formula & space group & case & theory & remark & magnetic moment [μB/atom] \\
\hline
Ca$_{2}$YFe$_{3}$O$_{8}$ & P4/mmm & - & PBE+U & - & 0.00 \\
rhombohedral Ba2 La1 O6 Ru1 & R$\bar{3}$ & - & vdW-DF-cx & - & 0.30 \\
Fe3TlTe3 & P63/m & - & DFT-LDA & - & 0.87 \\
B2 TiCu & Pm-3m & started as P4/mmm & DFT (PBEsol) & doubtful: the run may have ended in a false, metastable or unconverged electronic or spin state & 0.00 \\
La$_{4}$Fe$_{3}$O$_{10}$ & I4/mmm & - & r2SCAN meta-GGA & - & 0.26 \\
ZrCoAl & Amm2 & - & DFT (PBE) & - & 0.00 \\
α-Sr$_{2}$VO$_{4}$ & - & - & DFT (PBEsol) & - & 0.12 \\
TiNbO$_{4}$ & I$\bar{4}$m2 & - & DFT (PBE) & - & 0.10 \\
NiGeC & F$\bar{4}$3m & on the lattice of NiSiC & r2SCAN meta-GGA & - & 0.00 \\
CoIrRu2CuAl5 & Pm & - & DFT (PBEsol) & - & 0.02 \\
InMnBr$_{3}$ & R3m & - & DFT (PBEsol) & not the ground state & 1.00 \\
Fe$_{6}$TeSe$_{5}$ & R3 & at 4 GPa & DFT-LDA & - & 0.00 \\
LaYCo$_{4}$P$_{4}$ & C2/m & +1% biaxial strain in the (001) plane & DFT (PBE) & - & 0.31 \\
MnFe2Pt4Pd5 & Pmmm & - & DFT-LDA & - & 1.04 \\
antiperovskite ZnCo$_{3}$C & - & spins ferromagnetic & DFT (PBEsol) & - & 0.20 \\
AuNi2 & I4/mmm & - & DFT (PBEsol) & - & 0.32 \\